When Sc2TaS5 [P-1] is calculated with r²SCAN+rVV10, the ΔHf is -1.80 eV/atom. When Ba2In2SnN4 [P21/m] is calculated with DFT (r2SCAN), the highest magnetic moment on any atom is 0.23 μ_B, the μ_0M_s is 0.00 T and the magnitude of the spin polarization at the Fermi level is 0.00 %. We ran DFT (r2SCAN) on the (1 1 2) face of CoYC [#131] and found that its work function is 3.04 eV. We ran DFT (r2SCAN) on Mn₃LiK₄H₁₂ [#229] and found that its net magnetization is 0.00 Bohr magnetons per atom.